Computed values

Within r²SCAN, a neutral N vacancy in La2Zr2N3 in C2/m is found to have a net moment change per monovacancy (ΔM_vac) of 0.03 μB.

Within r2SCAN+rVV10, monoclinic gallium monotelluride is found to have a lowest antisite pair formation energy of 2.76 eV.

Within r²SCAN, the (210) surface of Ru2MgO6 in P4_2/mnm is found to have a surface energy of 1.31 J/m^2.

Within band alignment in G0W0 (on r2SCAN's bands), the (10-10) surface of wurtzite gallium monoarsenide is found to have a G0W0 ionization potential of 5.66 eV and a G0W0 electron affinity of the most stable surface of 4.11 eV. When GaAs (F-43m) is measured, the ionisation energy is 5.47 eV (vacuum-cleaved surface). When GaAs (cubic, F-43m) is measured, the electron affinity is 4.07 eV.

FeCrP in Pnma was studied in r²SCAN, where its maximum magnetic moment on an individual atom equals 2.64 μB, its Js equals 0.00 T and its energy change from FM to the most stable non-FM ordering equals -297 meV per magnetic atom.

Within r²SCAN, the neutral V(Se) defect in GaHo3Se2 in Immm (selenium-rich environment) is found to have a formation enthalpy of 4.95 eV.

Within r2SCAN+rVV10, SnGeTe3 in P-31m is found to have a D_calc of 5.97 g cm⁻³, a decomposition energy ΔEd (compound minus competing phases) of -17 meV per atom, a cohesive energy per atom of 3.14 eV atom⁻¹ and a D(EF) of 0.44 per eV per atom.

Within r²SCAN, the (111) surface of Co8N in Fm-3m is found to have a work function Φ of 5.17 eV.

Within r2SCAN+rVV10, SnSrO2 in Pmmn is found to have a D_calc of 4.82 g cm⁻³, a decomposition energy ΔEd (compound minus competing phases) of 187 meV per atom and a cohesive energy per atom of 4.97 eV atom⁻¹.

Within r²SCAN, the (221) surface of Rh3V in Pm-3m is found to have a surface energy of 2.70 J/m^2.

Within r2SCAN+rVV10, In36IrTe18Se17 in P3m1 is found to have a formation energy from the elements of -0.48 eV atom⁻¹.

TlPaO3 in Pm-3m was studied in r²SCAN, where its D_calc equals 9.57 g cm⁻³, its decomposition energy ΔEd (compound minus competing phases) equals -44 meV per atom and its cohesive energy per atom equals 6.34 eV atom⁻¹.

Within HSE06, Ti2Sc2O7 in Fd-3m is found to have a cell volume per atom of 10.6 Å3/atom.

Within r²SCAN, SnRh3Sc2 in P-3m1 is found to have an elongation of the Wulff shape of 1.07, a flatness of the minimum-surface-energy crystal shape of 1, a Wulff area fraction of the main facet family of 42 %, an average surface energy γ_avg of the Wulff particle of 1.46 J/m^2, a 5 nm particle formation energy of -0.778 eV atom⁻¹ and a sphericity Ψ of the equilibrium particle shape of 0.93.

Within r2SCAN+rVV10, Ti3SiO in Cmcm is found to have a G of 103 GPa and an elastic modulus (E) of 261 GPa.

LuPr15I16O80 in C2 was studied in HSE06 (remark: 4f levels left out), where its computed band gap in the presence of spin-orbit coupling equals 3.16 eV.

In7GeIrO8 in F-43m was studied in r²SCAN, where its cell volume per atom equals 15.4 Å3/atom.

Within learned potential, on a structure that it relaxed and DFT didn't, the (42-3) surface of Zr10C9 in C2/c (slab: large) is found to have a MLIP adsorption energy of F (MLIP-relaxed structure, no DFT relaxation) of -2.574 eV.

BePd2Li in Fm-3m was studied in r²SCAN, where its D_calc equals 8.13 g cm⁻³, its decomposition energy ΔEd (compound minus competing phases) equals -14 meV per atom, its cohesive energy per atom equals 3.93 eV atom⁻¹ and its D(EF) equals 0.17 per eV per atom.

Within HSE06, barium pyroselenite in P2_1/c is found to have a cell volume per atom of 16.8 Å3/atom.

The (001) surface of Mg3Al4Hf(HPO4)4(PO4)4·8H2O in P1 was studied in r²SCAN (remark: perhaps lowered by a distortion), where its surface energy equals 0.54 J/m^2.

Sn2TiO6 in P4_2/mnm was studied in HSE06, where its formation energy from the elements equals -2.15 eV atom⁻¹.

Within r2SCANh, BiRbTe2 in R-3m is found to have a computed smallest direct gap of 2.00 eV, a computed band gap in the presence of spin-orbit coupling of 0.99 eV, a D_calc of 5.86 g cm⁻³ and a decomposition energy ΔEd (compound minus competing phases) of -28 meV per atom.

Within r²SCAN, SrCr10O15 in Cmce is found to have a computed band gap of 0.00 eV.